DFT results

Calculations on NaLaAl2Ge2 (space group Pmm2, no. 25) with PET-MAD-S 1.6 (machine-learned potential) (remark: without LO-TO splitting) yield a highest Γ-point phonon frequency of 393 1/cm. With DFT-PBE, we obtain for SnGe4S2Se3 (space group R3m, no. 160) (remark: without LO-TO splitting) a highest Γ-point phonon frequency of 246 1/cm.